First-principles data

Compound, Case, Method, Reacting C-H distance at the transition state [Å], Reacting H-Ru distance at the transition state [Å], Reacting C-Ru distance at the transition state [Å]
bare Ru(0001) surface, "reaction Ru(EtCp)(dmpd) → C14H19Ru* + H* (by C-H scission; Ru(EtCp)(dmpd) = (2,4-dimethylpentadienyl)(ethylcyclopentadienyl)ruthenium) at a full inhibitor layer of trimethoxy(propyl)silane (bound by Si(nPr)(OMe)3 → SiC6H15O3* + ½ H2; 1.9 per nm²), less one molecule per cell,, 1.57 nm² supercell", r²SCAN+rVV10, 1.48, 1.70, 2.14